Simulation summary

Within r2SCAN, wurtzite GaN with Sr on 8.33% of the cation sites and Hf on 8.33% of the cation sites (stress-free, one quasi-random Ga40Sr4Hf4N48 cell, single domain) (remark: not checked against measurements) is found to have a 33 component of the piezoelectric stress tensor e of 0.85 C m⁻², a 31 component of the piezoelectric stress tensor e of -0.39 C m⁻², a 15 component of the piezoelectric stress tensor e of -0.30 C m⁻² and an effective thin-film piezoelectric coefficient e31,f of -0.69 C m⁻².